crystal; space group; functional; result; experiment
Mn2AlGe; I4mm; PET-OMat-S (machine-learned potential); "shear modulus (Hill average) 80.46 GPa; Young's modulus (Hill average) 201.1 GPa; elastic constant C11 258.5 GPa; elastic constant C12 48.85 GPa; elastic constant C13 83.67 GPa; elastic constant C33 256.8 GPa"; -
HfNi4Pt; F-43m; SevenNet-l3i5 (machine-learned potential); "shear modulus (Hill average) 68.46 GPa; Young's modulus (Hill average) 184.4 GPa; elastic constant C11 281.6 GPa; elastic constant C12 159.6 GPa; elastic constant C44 73.95 GPa; Poisson's ratio (Hill average) 0.347"; -
Ga4Sn2TeS; I-4, no. 82; GGA-PBEsol; "shear modulus (Hill average) 24.22 GPa; Young's modulus (Hill average) 61.91 GPa; highest zone-centre vibration of the computed cell 242.6 cm⁻¹; energy of mixing from Ga2SnTe and Ga2SnS in the I-42d structure 10.52 meV/atom; Poisson's ratio (Hill average) 0.278; longitudinal speed of sound in a polycrystal 3.900 km/s"; -
Zr2VMo; R-3m, no. 166; MACE-MPA-0 (machine-learned potential); "shear modulus (Hill average) 22.43 GPa; Young's modulus (Hill average) 63.51 GPa; elastic constant C11 154.0 GPa; elastic constant C12 106.0 GPa; elastic constant C13 116.7 GPa; elastic constant C33 144.5 GPa"; -
In4PAsSb2; R3m, no. 160; MACE-MPA-0+D3(BJ) (machine-learned potential); "shear modulus (Hill average) 17.69 GPa; Young's modulus (Hill average) 47.53 GPa; elastic constant C11 80.88 GPa; elastic constant C12 38.86 GPa; elastic constant C13 32.91 GPa; elastic constant C33 84.86 GPa"; -
Ga4AlP2As3; R3m; SevenNet-l3i5 (machine-learned potential); "shear modulus (Hill average) 33.72 GPa; Young's modulus (Hill average) 86.50 GPa; elastic constant C11 119.0 GPa; elastic constant C12 45.99 GPa; elastic constant C13 35.40 GPa; elastic constant C33 124.9 GPa"; -
CsRbSiH6; F-43m, no. 216; MACE-MPA-0 (machine-learned potential); "shear modulus (Hill average) 3.17 GPa; Young's modulus (Hill average) 8.95 GPa; highest zone-centre vibration of the computed cell 1719 cm⁻¹; energy of mixing from Cs2SiH6 and Rb2SiH6 in the Fm-3m structure 9.822 meV/atom; Poisson's ratio (Hill average) 0.413; longitudinal speed of sound in a polycrystal 2.755 km/s"; -
Ti2GeO6; P-31m, no. 162; rigid-ion Morse (force field); "shear modulus (Hill average) 125.6 GPa; Young's modulus (Hill average) 320.6 GPa; elastic constant C11 423.4 GPa; elastic constant C12 177.2 GPa; elastic constant C13 142.3 GPa; elastic constant C33 387.9 GPa"; -
Cu6ZnGa; P-6m2, no. 187; PET-MAD-S 1.6 (machine-learned potential); "shear modulus (Hill average) 55.94 GPa; Young's modulus (Hill average) 146.7 GPa; elastic constant C11 212.1 GPa; elastic constant C12 106.2 GPa; elastic constant C13 73.20 GPa; elastic constant C33 237.9 GPa"; -
BaCaAu2Sb2; P-3m1, no. 164; HSE; "shear modulus (Hill average) 30.96 GPa; Young's modulus (Hill average) 77.54 GPa; elastic constant C11 131.2 GPa; elastic constant C12 50.51 GPa; elastic constant C13 22.91 GPa; elastic constant C33 60.29 GPa"; -
InAl3N3As; Pm, no. 6; PET-OMAD-S (machine-learned potential); "shear modulus (Hill average) 52.13 GPa; Young's modulus (Hill average) 137.6 GPa; Poisson's ratio (Hill average) 0.320; Vickers hardness (empirical estimate) 7.872 GPa; longitudinal speed of sound in a polycrystal 6.543 km/s; transverse speed of sound in a polycrystal 3.366 km/s"; -
RbLi2BiCl6; R-3, no. 148; PET-OMat-S (machine-learned potential); "shear modulus (Hill average) 6.23 GPa; Young's modulus (Hill average) 16.21 GPa; elastic constant C11 27.91 GPa; elastic constant C12 10.30 GPa; elastic constant C13 7.15 GPa; elastic constant C33 19.69 GPa"; -
KCdSbI5Br; P1, no. 1; GGA-PBEsol; "shear modulus (Hill average) 4.16 GPa; Young's modulus (Hill average) 11.01 GPa; Poisson's ratio (Hill average) 0.323; longitudinal speed of sound in a polycrystal 1.897 km/s; transverse speed of sound in a polycrystal 0.971 km/s"; -
Rb2SrPb2Se4; C2/m, no. 12; PET-MAD-S 1.6 (machine-learned potential); "shear modulus (Hill average) 8.84 GPa; Young's modulus (Hill average) 22.83 GPa; highest zone-centre vibration of the computed cell 179.3 cm⁻¹; Poisson's ratio (Hill average) 0.291; longitudinal speed of sound in a polycrystal 2.403 km/s; transverse speed of sound in a polycrystal 1.304 km/s"; -
IrSnTe; P21/c; GGA-PBEsol; "shear modulus (Hill average) 70.40 GPa; Young's modulus (Hill average) 176.8 GPa; Poisson's ratio (Hill average) 0.255; longitudinal speed of sound in a polycrystal 4.432 km/s; transverse speed of sound in a polycrystal 2.540 km/s"; -
RbTaSI2Cl2; C2; r²SCAN; "shear modulus (Hill average) 4.14 GPa; Young's modulus (Hill average) 10.38 GPa; highest zone-centre vibration of the computed cell 470.0 cm⁻¹; Poisson's ratio (Hill average) 0.254; longitudinal speed of sound in a polycrystal 1.754 km/s; transverse speed of sound in a polycrystal 1.007 km/s"; -
Ca6GeO8; Fm-3m; rigid-ion Morse (force field); "shear modulus (Hill average) 66.92 GPa; Young's modulus (Hill average) 167.8 GPa; elastic constant C11 226.9 GPa; elastic constant C12 56.65 GPa; elastic constant C44 56.95 GPa; Poisson's ratio (Hill average) 0.253"; -
V6RhNi; Pm-3, no. 200; PET-OMat-S (machine-learned potential); "shear modulus (Hill average) 90.14 GPa; Young's modulus (Hill average) 234.3 GPa; elastic constant C11 365.0 GPa; elastic constant C12 110.2 GPa; elastic constant C44 71.30 GPa; Poisson's ratio (Hill average) 0.300"; -
GaIn3As3Sb; Cm, no. 8; PET-OMat-S (machine-learned potential); "shear modulus (Hill average) 25.93 GPa; Young's modulus (Hill average) 65.72 GPa; Poisson's ratio (Hill average) 0.267; Vickers hardness (empirical estimate) 3.916 GPa; longitudinal speed of sound in a polycrystal 3.918 km/s; transverse speed of sound in a polycrystal 2.209 km/s"; -
Ti4IrPt3Ge4; P-43m, no. 215; PET-OMAD-S (machine-learned potential); "shear modulus (Hill average) 49.63 GPa; Young's modulus (Hill average) 134.3 GPa; highest zone-centre vibration of the computed cell 281.4 cm⁻¹; energy of mixing from TiPtGe and TiIrGe in the F-43m structure -20.46 meV/atom; Poisson's ratio (Hill average) 0.353; longitudinal speed of sound in a polycrystal 4.649 km/s"; -
Sr2Mg3AsP7; Cm, no. 8; PET-OMAD-S (machine-learned potential); "shear modulus (Hill average) 36.57 GPa; Young's modulus (Hill average) 90.12 GPa; highest zone-centre vibration of the computed cell 485.9 cm⁻¹; energy of mixing from Sr5AsP7 and Mg5AsP7 in the Cm structure 4.43 meV/atom; Poisson's ratio (Hill average) 0.232; longitudinal speed of sound in a polycrystal 5.632 km/s"; -
In2BNP2; Cm, no. 8; PET-MAD-S 1.6 (machine-learned potential); "shear modulus (Hill average) 53.53 GPa; Young's modulus (Hill average) 136.9 GPa; Poisson's ratio (Hill average) 0.279; longitudinal speed of sound in a polycrystal 5.817 km/s; transverse speed of sound in a polycrystal 3.223 km/s; elastic Debye temperature 415.8 K"; -
Mo2PtS6; C2/m, no. 12; r2SCAN+rVV10; "shear modulus (Hill average) 34.46 GPa; Young's modulus (Hill average) 85.00 GPa; Poisson's ratio (Hill average) 0.233"; -
Zr4GeC2As; P-6m2; PET-OMAD-S (machine-learned potential); "shear modulus (Hill average) 86.07 GPa; Young's modulus (Hill average) 216.3 GPa; elastic constant C11 234.1 GPa; elastic constant C12 92.95 GPa; elastic constant C13 106.9 GPa; elastic constant C33 254.3 GPa"; -
Y3Al4Ge2; P-62m, no. 189; SevenNet-l3i5 (machine-learned potential); "shear modulus (Hill average) 29.13 GPa; Young's modulus (Hill average) 77.48 GPa; elastic constant C11 102.2 GPa; elastic constant C12 55.81 GPa; elastic constant C13 60.21 GPa; elastic constant C33 132.4 GPa"; -
RbLuTe2; R-3m, no. 166; PET-OMAD-S+D3(BJ) (machine-learned potential); "shear modulus (Hill average) 17.07 GPa; Young's modulus (Hill average) 43.70 GPa; elastic constant C11 52.13 GPa; elastic constant C12 17.16 GPa; elastic constant C13 25.73 GPa; elastic constant C33 59.60 GPa"; -
RbClF2; C2/m; GGA-PBEsol; "shear modulus (Hill average) 2.84 GPa; Young's modulus (Hill average) 7.87 GPa; Poisson's ratio (Hill average) 0.386; longitudinal speed of sound in a polycrystal 2.399 km/s; transverse speed of sound in a polycrystal 1.032 km/s"; -
K2CaSnS4; P2/m, no. 10; PET-OMat-S (machine-learned potential); "shear modulus (Hill average) 23.70 GPa; Young's modulus (Hill average) 58.71 GPa; Poisson's ratio (Hill average) 0.239; longitudinal speed of sound in a polycrystal 4.853 km/s; transverse speed of sound in a polycrystal 2.843 km/s; elastic Debye temperature 317.4 K"; -
magnesium metasilicate; R32, no. 155; rigid-ion Morse (force field); "shear modulus (Hill average) 75.23 GPa; Young's modulus (Hill average) 202.1 GPa; elastic constant C11 340.0 GPa; elastic constant C12 177.6 GPa; elastic constant C13 110.5 GPa; elastic constant C33 457.0 GPa"; "MgSiO3 (perovskite, Pnma): shear modulus 184.2 GPa (298 K, Voigt-Reuss-Hill average); MgSiO3 (phase not stated): Young's modulus 90 GPa (ceramic)"
AsSeBr; P21/m; PET-MAD-S 1.6+D3(BJ) (machine-learned potential); "shear modulus (Hill average) 9.32 GPa; Young's modulus (Hill average) 23.96 GPa; Poisson's ratio (Hill average) 0.286"; -
Pb3Zn2Se2Te3; Cm; GGA-PBEsol; "shear modulus (Hill average) 11.64 GPa; Young's modulus (Hill average) 29.56 GPa; highest zone-centre vibration of the computed cell 235.8 cm⁻¹; Poisson's ratio (Hill average) 0.270; longitudinal speed of sound in a polycrystal 2.311 km/s; transverse speed of sound in a polycrystal 1.297 km/s"; -
ordered AuBr0.5I0.5; P-421m, no. 113; PET-MAD-S 1.6+D3(BJ) (machine-learned potential); "shear modulus (Hill average) 8.19 GPa; Young's modulus (Hill average) 21.68 GPa; elastic constant C11 33.04 GPa; elastic constant C12 15.72 GPa; elastic constant C13 13.80 GPa; elastic constant C33 31.55 GPa"; -